Computed values

compound, space group, functional, remark, result
TiWPtSi3, Amm2, GGA-PBEsol, -, density of states within about 0.2 eV of the Fermi level 0.583 states/eV per atom
Sr2LuFeO6, Fm-3m, MACE-MPA-0 (machine-learned potential), not the ground state; without LO-TO splitting, highest zone-center phonon frequency 625 cm-1